DFT results

With DFT-PBEsol, we obtain for Ta segregated at the Σ5 (210)[001] symmetric tilt grain boundary in fcc Cu (one solute atom per 0.86 nm²) (remark: only its sign in r2SCAN was checked against measurements) an effect of solute on work of separation, per solute atom, Rice-Wang (positive = cohesion-enhancing, negative = embrittling), without solute rearrangement to other surface sites of 1.70 eV.

Calculations on Ta segregated at the Σ5 (210)[001] symmetric tilt grain boundary in fcc Ir (one solute atom per 0.83 nm²) with DFT-r2SCAN (remark: only its sign was checked against measurements; the fracture surfaces are metastable) yield a free-surface minus interface segregation energy per solute atom (Rice-Wang, negative = embrittling), with the most stable site on either fracture surface of -0.13 eV and a segregation-induced change in ideal work of fracture per unit area, solute at its most stable site on either fracture surface of -0.03 J/m2.